Computed values

[hybrid DFT (HSE06)] LaYCuZn [F-43m], on the lattice of LaYAgZn: density of states within about 0.2 eV of the Fermi level = 0.697 states/eV per atom, mean Fermi velocity = 4.418 10⁵ m/s
[PET-OMat-S (machine-learned potential)] B2 cobalt aluminide, strained +3% in shear between [001] and [110]: lowest optical phonon at the zone centre (negative if imaginary) = 304.9 cm⁻¹
[DFT-PBEsol] In2HgSrGe [No. 107], under biaxial strain of -2.4% in the (110) plane, other dimensions fixed (remark: without LO-TO splitting): highest zone-center phonon frequency = 211 cm⁻¹
[DFT-PBEsol] Cu4TiLi [No. 216]: density of states within about 0.2 eV of the Fermi level = 0.759 states/eV per atom, shear modulus (Hill average) = 55.56 GPa, Young's modulus (Hill average) = 145.1 GPa, elastic constant C11 = 178.0 GPa, elastic constant C12 = 97.29 GPa, elastic constant C44 = 68.85 GPa
[HSEsol] Ta2Sr3O8 [No. 166], fixed Ba3Ta2O8 cell: calculated smallest direct gap = 5.191 eV
[r2SCAN+rVV10] Pt2Hf2Se7Te [No. 156], P = 2 GPa: volume = 23 Å³ per atom
[DFT (r2SCAN)] AlMo3Nb3Ta [No. 146]: resistivity at 300 K = 55 μΩ cm
[DFT-PBEsol] Ge3Si5 [No. 115], (110) biaxial strain, ε = +2.4%: energy relative to the unstrained cell = 11.12 meV/atom, mean in-plane stress, positive in tension = 3.446 GPa
[HLE17] Sn3S5Se [No. 157]: calculated smallest direct gap = 1.821 eV
[DFT (LDA)] ZnLiPSe4 [No. 82]: hole mass (harmonic mean over directions) = 0.634 m_e
[PET-OMat-S (machine-learned potential)] Zn2Ag2Y [No. 139], (110) biaxial strain, ε = +2.4%: lowest optical phonon at the zone centre (negative if imaginary) = 77.03 cm⁻¹
[DFT-PBEsol] CuNiScMg [No. 216]: elastic Debye temperature = 377.4 K
[ωB97X] ZnHgSSe [No. 156], under biaxial strain of +3% in the (0001) plane, other dimensions fixed: calculated smallest direct gap = 4.864 eV
[LAK] Pt2Ni2GeSi [P4mm]: density of states within about 0.2 eV of the Fermi level = 0.134 states/eV per atom
[DFT (r2SCAN)] InPbAgS3 [No. 8]: density = 5.359 g/cm³, mean distance to the nearest neighbour = 2.534 Å, lattice constant a = 13.06 Å, lattice constant b = 4.075 Å, lattice constant c = 6.550 Å, β of the conventional cell = 110.8 °
[DFT-PBEsol] BaCuSn [P63/mmc]: resistivity times mean free path, ρλ (in the basal plane) = 11.43 10⁻¹⁶ Ω m², resistivity times mean free path, ρλ (along c) = 49.85 10⁻¹⁶ Ω m², Poisson's ratio (Hill average) = 0.330, longitudinal speed of sound in a polycrystal = 3.347 km/s, transverse speed of sound in a polycrystal = 1.687 km/s, elastic Debye temperature = 183.5 K
[DFT (r2SCAN)] BeCa3O4 [I-42m]: volume = 13 Å³ per atom
[hybrid DFT (HSE06)] BiLu2PO6 [No. 160]: mean electron effective mass = 0.89 electron masses
[DFT (r2SCAN)] TaLaBa2O6 [No. 12], P = 5 GPa (remark: without LO-TO splitting): highest zone-center phonon frequency = 813 cm⁻¹
[MACE-MPA-0 (machine-learned potential)] La3P2Se [No. 71]: bulk modulus = 72 GPa
[DFT-PBEsol] Ta2GaSi [R3m]: lowest optical phonon at the zone centre (negative if imaginary) = 127.8 cm⁻¹
[r2SCAN+D3(BJ)] InGaAlAs3 [P3m1], +3% uniaxial strain along [0001]: energy relative to the unstrained cell = 8.446 meV/atom, uniaxial stress, positive in tension = 3.773 GPa
[rSCAN] CuTa [No. 59] (remark: doubtful: it includes the strain energy of another functional's geometry): formation energy = 0.1 eV per atom
[G0W0+BSE] scandium arsenate [No. 88]: binding energy of the lowest direct exciton = 0.777 eV, refractive index at 589 nm with excitons = 1.989